Computed values

Calculations on an O atom (bonded to 3 In and 1 Zn; 3.80 Å from the defect) at an O vacancy (charge +2; the missing O was bonded to 3 In and 1 Zn; nearest metals In at 1.8 Å, Zn at 2.2 Å, In at 2.4 Å, In at 2.6 Å and Zn at 3.3 Å) in a-InGaZnO4 obtained at a quenching rate of 270 K ps⁻¹ with r2SCAN (remark: such values missed their lab check; a learned potential made the glass; includes a lasting rearrangement of the glass) yield a ¹⁷O quadrupole coupling C_Q (eQV_zz/h) of 2.08 MHz and a η (EFG) of 0.75.